α-cristobalite SiO2(101) with 4.9 single silanols per nm², reaction O-WCl4* + AlMe3 → O-WMeCl3* + AlMe2Cl (ligand swap with a co-reactant; following O-H* + WCl5 → O-WCl4* + HCl; the grafted W is bonded to one O and one OH of the surface), 1.63 nm² cell by r2SCAN+rVV10 => product-state bond length of the newly formed W–C bond 2.08 angstrom